Calculated properties

thermal ALD of Rh on Rh(211) from [RhCl(PF3)2]2, then N2H4, doses: 10 Pa for 2 s then 100 Pa for 10 s, with 5 s purges | a mean-field microkinetic model on optB88-vdW//rev-vdW-DF2 (worse than guessing on published processes) (remark: this model missed its lab check; every site acts as a step edge in the model; unlimited, CVD-like growth from an endless supply of gas, with solid Rh2P favoured) | net Rh deposition per ALD cycle at 400 °C 16 atoms/nm²